Q: What does r²SCAN give for Ga(Zn)-Li(Zn) in wurtzite ZnO (space group P63mc) (in its lowest form at each charge) (remark: not checked against measurements)?
A: The minimum principal component of the elastic dipole tensor for q = 0 (positive = expansive) is -3.6 eV, the intermediate principal elastic dipole component, charge 0 (sign convention: positive = expansive) is -3.5 eV and the maximum eigenvalue of the elastic dipole tensor P_ij for q = 0 (positive = expansive) is -3.3 eV.

Q: What does harmonic transition-state theory on optB88-vdW//rev-vdW-DF2 give for CH3CH(CH3)OH(ads) → CH3C(CH3)OH(ads) + H(ads) on Ir(111) at a CH2CHCH2 precoverage of 2.9 nm⁻² (1.03 nm² cell) (remark: the same calculation in rev-vdW-DF2 missed its lab check on clean surfaces' barriers; the layer rearranges into a higher form than its reference, and a lower one may exist; may be too fast, as any rise to the separated fragments isn't counted)?
A: The base-10 logarithm of the forward reaction rate constant in s⁻¹ at 200 °C is 2.1, the base-10 logarithm of the forward reaction rate constant in s⁻¹ at 300 °C is 4.0, the base-10 logarithm of the forward reaction rate constant in s⁻¹ at 400 °C is 5.3 and the log10 γ (reaction probability per gas-phase collision with the surface, no blocking by the layer, 300 °C) is -8.1.

Q: What does B3LYP-D4/C-PCM give for the 2nd TS of In-N scission in InN wet etching (etchant HF, water solvent, cluster model InF2(H2O)-NHIn(OH)2(H2O)) (3 further explicit waters, etchant at 1 mol/L, a path on which the metal first binds the new group; at this point: In-N breaks and 2 H transfers)?
A: The internuclear distance of the scissile In–N bond to the leaving group is 3.010 angstrom and the magnitude of the unstable-mode frequency is 154 cm⁻¹.

Task: estimate the r²SCAN result for the (11-20) surface plane of Mg (space group P63/mmc) (15.9 Å slab, with a stepped cut in a cell of 5.14 × 10.99 Å, for the Mg atom 1.39 Å below the outermost atom).
Answer: shortest Mg-Mg interatomic distance 3.078 angstrom

Q: What does HSE06 give for a vanadium dopant on a gallium site in beta-Ga2O3 (space group C2/m) (charge +1, spin 1/2, on the Ga site with 6 O at a mean 2.00 Å, about Cs symmetry, nucleus: O with 2 Ga at 1.87 to 2.01 Å and 1 V at 1.88 Å, 1.88 Å from the atom with the most spin, mean of 2 alike)?
A: The ¹⁷O principal hyperfine coupling constant (smallest in magnitude) is -4.80 MHz, the intermediate-magnitude principal value of the ¹⁷O hyperfine tensor is 7.02 MHz, the ¹⁷O principal hyperfine coupling constant (largest in magnitude) is 14.0 MHz and the core-polarization contribution to the ¹⁷O isotropic hyperfine coupling constant is -1.39 MHz.

Task: estimate the optB88-vdW//rev-vdW-DF2 result for the Si2Cl6* → 2 SiCl3* reaction on silicon-terminated CoSi2(111) carrying a 3.6 nm⁻² CO precoverage (1.12 nm² cell) (remark: the same calculation in rev-vdW-DF2 missed its lab check on clean surfaces' barriers; only an estimate, as no saddle converged; the clean surface's value is doubtful).
Answer: ΔΔE_TS (covered − clean, each vs. gas phase) -0.80 eV

Task: estimate the r²SCAN result for the point defect La(Ta) in B-Ta2O5 (remark: this charge state isn't settled).
Answer: Bader charge of the La atom in charge state +4 2.27 e

Task: estimate the r²SCAN result for the 12 non-hydroxyl O atoms (those within 4 Å of the defect) at interstitial H (charge -1; as a hydroxyl; nearest metals In at 2.4 Å, In at 2.7 Å, In at 2.7 Å, In at 3.3 Å and In at 3.4 Å) in amorphous indium-zinc oxide (2:1 In:Zn) (remark: not checked against measurements; a learned potential made the glass; it may ionize in a larger cell; metals trap two of the electrons, and in HSE06 such forms are almost never as stable as charge +1; without the cell's charged background, about 0.2 eV higher per unit of positive charge).
Answer: average O 1s XPS binding-energy shift (initial-state approximation, referenced to the same atoms without the defect) 0.03 eV

Task: estimate the binary-encounter-Bethe (BEB) theory on G0W0 levels//ωB97X-D3(BJ) result for gaseous AlMe2(dmae) (name: (2-dimethylaminoethoxo)dimethylaluminium) (remark: not checked against measurements).
Answer: σ_ion (total, electron impact, 70 eV) 24.9 Å², σ_ion (total, electron impact, 100 eV) 24.2 Å², σ_ion (total, electron impact, 200 eV) 19.2 Å², σ_ion (total, electron impact, 500 eV) 11.2 Å² and σ_ion (total, electron impact, 1000 eV) 6.79 Å²

Task: estimate the ωB97M-V/SMD//B3LYP-D4 result for the first activated complex in the wet oxidation of the Ge-S bond of GeS2 cluster GeH2(OH)-SGeH3 by H2O2 in aqueous solution (3 further explicit waters, etchant at 1 mol/L, multistep oxidation; at this point: S-O forms and O-O breaks) (remark: probably too high, as this functional overestimates saddles with a long O-O bond).
Answer: Wiberg bond order between the central Ge and the leaving S 0.83, IAO-derived charge of the germanium center 0.93 e and IAO atomic charge on the departing S atom -0.24 e

Q: What does HSE06 give for Ti on Hf's site in HfSiO4 (space group I41/amd) (charge +1, spin 1/2, about C1 symmetry, nucleus: O with 1 Si at 1.65 Å, 1 Ti at 2.08 Å and 1 Hf at 2.32 Å, 2.63 Å from the atom with the most spin)?
A: The isotropic ¹⁷O HFCC is -8.79 MHz, the ¹⁷O anisotropic HFCC A_aniso (A∥ = A_iso + 2A_aniso) is -4.18 MHz, the ¹⁷O quadrupole coupling constant is 4.14 MHz, the asymmetry parameter η is 0.65, the N↑ − N↓ in the atom's Voronoi cell is 0.023 electrons and the local s-channel spin population (PAW-sphere projection) is 0.001 electrons.

Q: What does DD-PBE0 on HSE06 geometries give for Be(C)-Si(C) in C (space group Fd-3m) (charge -1, spin 1/2, about C3v symmetry, nucleus: C with 4 C at 1.53 to 1.56 Å, 3.77 Å from the atom with the most spin, mean of 3 alike)?
A: The carbon-13 contact hyperfine coupling is 20.0 MHz, the ¹³C anisotropic hyperfine parameter b (A∥ = a + 2b) is 2.95 MHz and the N↑ − N↓ in the atom's Voronoi cell is 0.026 electrons.

Task: estimate the ωB97X-D3(BJ) result for the ligand redistribution WBr5(g) + SiH2Cl2(g) → WHBr4(g) + SiHBrCl2(g).
Answer: length of the new tungsten–hydrogen bond in the first reaction product 1.67 angstrom, Mayer bond order (MBO) of the newly formed W–H bond in the first product 0.91, Hirshfeld charge of W in the first product 0.38 e, interatomic distance R(Si-Br) of the newly created bond in the second product 2.19 angstrom, MBO of the newly formed Si–Br bond in product 2 1.21 and Hirshfeld atomic charge of Si in the second reaction product 0.33 e

Task: estimate the CCSD(T)//ωB97X-D3(BJ) result for loss of neutral tert-butyl on electron-impact ionization of isolated Sc(tBu)Cl2, giving ScCl2⁺ and 2 outgoing electrons (remark: not checked against measurements).
Answer: thermodynamic threshold energy at 0 K 9.97 eV

Task: estimate the r2SCAN with half a core hole result for an O atom (neighbours Ga at 1.86 Å (which has 4 O), Ga at 1.86 Å (4 O), Ga at 1.97 Å (4 O); 2.4 Å from the defect) at an O vacancy (charge 0; the missing O was bonded to 3 Ga; nearest metals Ga at 1.4 Å, Ga at 1.6 Å, Ga at 2.0 Å, Ga at 2.8 Å and Zn at 3.1 Å) in amorphous gallium-zinc oxide (5:1 Ga:Zn) (1 eV broadening, energy scale calibrated to ZnO's measured peak) (remark: such values missed their lab check; a learned potential made the glass).
Answer: O K-edge absorption threshold (taken at a cross-section of 0.25 Mb) 532.54 eV, centroid energy of the O K-edge absorption spectrum between 528 and 548 eV 539.03 eV, energy of the 1st of 3 peaks in the oxygen K-edge X-ray absorption spectrum 534.5 eV, E_peak (O K-edge XAS, 2nd of 3 peaks) 537.0 eV and position of the 3rd of 3 oxygen K-edge X-ray absorption peaks 542.8 eV

Task: estimate the r2SCAN+rVV10 result for the band of the Si-O stretch of OH bonded to Hf and Si (one mode per cell) at the reacting site after the step Ge-O-H* + Hf(NMe2)4 → Ge-O-Hf(NMe2)3* + HNMe2 (earlier: GeCl4 binds at O-H and loses Cl as HCl, then H2O replaces the grafted group's Cl with OH, releasing HCl (three times)) on α-cristobalite SiO2(101) slab bearing 4.9 single silanols (≡Si-OH) per square nanometer of surface (1.6 nm² cell) (remark: not checked against measurements; the product may have lower forms).
Answer: IR intensity per cell with the field normal to the surface 120 km/mol

Q: What does optB88-vdW on rev-vdW-DF2 geometries give for an ordered monolayer of the phosphonic acid C7H9O3P (R-PO(OH)2 → RPO3H* + ½ H2, R = benzyl) on clean rhodium (111) surface (3.22 molecules per nm², 1 per cell) (remark: not checked against measurements)?
A: The ΔE_rxn per molecule (vs uncoated surface + gas, negative if favourable) is -2.13 eV.

Task: estimate the r²SCAN result for interstitial H in amorphous In-Hf-Zn oxide (In:Hf:Zn = 3:1:2) (charge -1, as a hydroxyl whose O is bonded to In at 2.21 Å, Hf at 2.27 Å, with the next O 2.36 Å from H) (remark: a learned potential made the glass; this method's wavenumbers just missed their lab check).
Answer: harmonic O-H stretching frequency 3788 cm⁻¹, interatomic distance of the O–H bond 0.963 angstrom and net charge on H by Bader partitioning 0.55 e

Task: estimate the r2SCAN+rVV10 result for the point defect Ni(Zn) in ordered Mg0.5Zn0.5Se (space group P-4m2) (an ordered alloy).
Answer: shortest Ni–Se bond length, q = +1 2.37 angstrom, off-centre displacement of the Ni atom at charge +1 0.01 angstrom, shortest Ni–Se bond length, q = 0 2.41 angstrom, off-centre displacement of the Ni atom at charge 0 0.15 angstrom, shortest Ni–Se bond length, q = -1 2.40 angstrom and off-centre displacement of the Ni atom at charge -1 0.09 angstrom

Task: estimate the r2SCAN+rVV10 result for CH2 on N's site in free-standing monolayer h-BN (remark: the same atoms are lower as another defect; not checked against measurements).
Answer: formation energy when neutral (from graphite, H2 gas and N2 gas) 4.90 eV

Task: estimate the RPBE on r2SCAN geometries result for Re_Ru in a-Ru70Ta30 (mean over sites) (remark: not checked against measurements; a learned potential made the glass; sites were chosen for an easy hop of the host's atom).
Answer: binding energy of the solute–V_Ru pair at neighbouring sites (positive = bound) 0.00 eV and migration barrier into a neighboring Ru vacancy 0.46 eV

Q: What does LAK on r2SCAN geometries give for an In atom (neighbours O at 2.07, 2.10, 2.17, 2.17 and 2.18 Å; nearest metal Ga at 3.02 Å; 4.96 Å from the defect) at an O vacancy holding one H (charge 0; as H on metal; the missing O was bonded to 3 In and 1 Zn; nearest metals Zn at 1.8 Å, In at 2.2 Å, In at 2.4 Å, In at 2.4 Å and Ga at 3.7 Å) in amorphous InGaZnO4 (remark: not checked against measurements; a learned potential made the glass; it may ionize in a larger cell; the isotropic part lacks core polarization; this form is never the stable one in HSE06)?
A: The isotropic hyperfine constant A_iso of ¹¹⁵In is 87.0 MHz, the A_min(¹¹⁵In) (hyperfine principal value of smallest magnitude) is 83.0 MHz, the principal value of A(¹¹⁵In) with the second-largest magnitude is 83.0 MHz and the principal hyperfine parameter A_ii of ¹¹⁵In (largest in magnitude) is 94.0 MHz.

Q: What does LAK on r2SCAN geometries give for an O atom (bonded to 1 In and 2 Ga; 3.63 Å from the defect) at interstitial H (charge +1; as a hydroxyl; nearest metals Ga at 2.5 Å, Ga at 2.7 Å, Ga at 2.7 Å, In at 2.7 Å and Ga at 3.3 Å) in amorphous indium-gallium oxide (1:2 In:Ga) (remark: such values missed their lab check; a learned potential made the glass)?
A: The NQCC C_Q for ¹⁷O is 3.95 MHz.

Q: What does HSE06 give for a Hf atom (bonded to 6 O at 2.00 to 2.25 Å; 2.6 Å from the defect's centre; 0.1 Å into the amorphous HfO2 from the interface) at an O vacancy (charge +2; 2.0 Å into the amorphous HfO2 from the interface) in a stack of amorphous HfO2 on amorphous InGa3Zn2O8 (remark: one small model of the interface)?
A: The IAO partial charge on Hf in the ground state is 1.53 e.